crystal & symmetry & system & method & DOS near E$_{F}$ (about ±0.4 eV) [states/eV per atom] \\
\hline
PbSi$_{5}$Ge$_{6}$ & P3m1, trigonal & Bi substitutional on Si (site 3 of 5), 20% Bi & PBE & 0.199 \\
Zr$_{2}$CN & P$\bar{3}$m1, trigonal & neutral Zr monovacancy (next to 6 C), 36-atom cell & SCAN & 0.273 \\